At the DFT (LDA) level, V4InSiC2 in P-6m2 (on the lattice of V4InGaC2) shows a calculated band gap Eg of 0.0 eV.

At the BEEF-vdW level, LaGaOTe2 in Pca21 shows a calculated band gap Eg of 0.8 eV.

According to vdW-DF3-opt2, SrZn2AlGe in Fmm2 has a calculated band gap Eg of 0.0 eV.

At the HSE12 level, Mn2PtGe in P4/mmm (ε_[100] = -2.4%, uniaxial) shows a calculated band gap Eg of 0.0 eV.